Compound	Symmetry	System	observed	Functional	Remark	Result
ZnMoO4	P2/c	+3% uniaxial strain along [001]	unstrained ZnMoO4 (wolframite, P2/c): band gap 3.22 eV	LC-ωPBE	-	calculated smallest direct gap 9.143 eV; energy relative to the unstrained cell 5.784 meV/atom; uniaxial stress, positive in tension 5.647 GPa
CsGaAsH	P3m1	using the CsGaPH cell parameters	-	r2SCAN+D4	-	calculated smallest direct gap 1.719 eV
CuBiOTe	P4/nmm	uniaxial strain ∥ [100]: -1.5%	-	HSE	doubtful	calculated smallest direct gap 0.861 eV
RbMgBi	P4/nmm	-	-	GGA-PBEsol	-	calculated smallest direct gap 0.427 eV